First-principles data

orthorhombic Mg2InSbN4 [Pmn21, No. 31], K_{i} defect
functional: DFT-r2SCAN
remark: may include the filling of a band
binding energy of one added K atom: -4.29 eV
voltage for one added K atom: -4.29 V

tetragonal RbFe2P2 [I4/mmm, No. 139], K_{i} defect
functional: DFT-r2SCAN
remark: may include the filling of a band
binding energy of one added K atom: -1.47 eV
voltage for one added K atom: -1.47 V